According to r2SCAN+rVV10, the cesium gadolinium sulfide CsGdS2 [#166] has a single-axis rms displacement u_rms (Cs, 0 K) of 0.046 Å, a single-axis rms displacement u_rms (Gd, 0 K) of 0.035 Å and a single-axis rms displacement u_rms (S, 0 K) of 0.052 Å.

At the r2SCAN+U level, the francium titanium oxide Fr2Ti2O5 [#12] shows a single-axis rms displacement u_rms (Fr, 0 K) of 0.039 Å, a single-axis rms displacement u_rms (Ti, 0 K) of 0.039 Å and a single-axis rms displacement u_rms (O, 0 K) of 0.064 Å.